Task: estimate the r2SCAN+rVV10, from the optical spectrum result for ScI2 (P-3m1).
Answer: plasma energy of the free electrons 2.73 eV

Q: What does r2SCAN, from the optical spectrum give for tetragonal PdAgAl4 (P4/mmm)?
A: The plasma energy of the free electrons is 8.01 eV.

Task: estimate the r2SCAN, from the optical spectrum result for InZrS2 (R-3m).
Answer: plasma energy of the free electrons 4.18 eV

Task: estimate the r2SCAN, from the optical spectrum result for hexagonal CaCu3Zn2 (P6/mmm).
Answer: plasma energy of the free electrons 7.03 eV

Q: What does r2SCAN, from the optical spectrum give for tetragonal Pd8Pt11Zn5 (P4/mmm)?
A: The plasma energy of the free electrons is 3.66 eV.

Task: estimate the PBEsol, from the optical spectrum result for tetragonal PdTe5 (P4/mmm) (wavelength: 532, thickness: 10).
Answer: plasma energy of the free electrons 7.99 eV

Task: estimate the PBEsol, from the optical spectrum result for cubic Y2PdCd (Fm-3m) (wavelength: 633, thickness: 10).
Answer: plasma energy of the free electrons 4.45 eV

Task: estimate the r2SCAN, from the optical spectrum result for hexagonal Th3Ru2Al4 (P-6).
Answer: plasma energy of the free electrons 2.58 eV

Q: What does r2SCAN, from the optical spectrum give for trigonal Li2Pt3Al6 (P-3m1)?
A: The plasma energy of the free electrons is 6.73 eV.

Task: estimate the r2SCAN, from the optical spectrum result for Pd6SbTe2 (I4mm).
Answer: plasma energy of the free electrons 4.05 eV

Task: estimate the r2SCAN+rVV10, from the optical spectrum result for cubic MgPtPb (F-43m).
Answer: plasma energy of the free electrons 6.83 eV

Q: What does r2SCAN, from the optical spectrum give for orthorhombic MgCuAl (Pnma) (wavelength: 633, thickness: 10)?
A: The plasma energy of the free electrons is 6.05 eV.

Task: estimate the r2SCAN, from the optical spectrum result for orthorhombic Ca3Pt (Cmcm) (wavelength: 633, thickness: 10).
Answer: plasma energy of the free electrons 2.55 eV

Task: estimate the PBE, from the optical spectrum result for tetragonal LiGa3 (I4/mmm) (wavelength: 250, thickness: 10).
Answer: plasma energy of the free electrons 7.93 eV

Task: estimate the r2SCAN, from the optical spectrum result for orthorhombic LiPdGaGe (Pbam) (wavelength: 800, thickness: 10).
Answer: plasma energy of the free electrons 2.85 eV

Task: estimate the r2SCAN, from the optical spectrum result for C15 CaNi2.
Answer: plasma energy of the free electrons 3.30 eV

Q: What does r2SCAN+rVV10, from the optical spectrum give for rhombohedral ThZrN2 (R-3m)?
A: The plasma energy of the free electrons is 5.41 eV.

Q: What does r2SCAN+rVV10, from the optical spectrum give for PtTeI (Pmmn)?
A: The plasma energy of the free electrons is 4.44 eV.

Task: estimate the PBEsol, from the optical spectrum result for KNb3O7 (Pmmm) (wavelength: 633, thickness: 200).
Answer: plasma energy of the free electrons 4.16 eV

Task: estimate the r2SCAN, from the optical spectrum result for orthorhombic VCoB (Pnma).
Answer: plasma energy of the free electrons 3.29 eV

Q: What does r2SCAN, from the optical spectrum give for cubic NaBa3Bi4O12 (Im-3m)?
A: The plasma energy of the free electrons is 3.94 eV.

Task: estimate the r2SCAN+rVV10, from the optical spectrum result for Lu2SnC (P63/mmc).
Answer: plasma energy of the free electrons 4.71 eV

Q: What does r2SCAN, from the optical spectrum give for trigonal BaCaCu2Si2 (P-3m1)?
A: The plasma energy of the free electrons is 4.77 eV.

Q: What does r2SCAN+rVV10, from the optical spectrum give for tetragonal Ta4CoSi (P4/mcc)?
A: The plasma energy of the free electrons is 2.42 eV.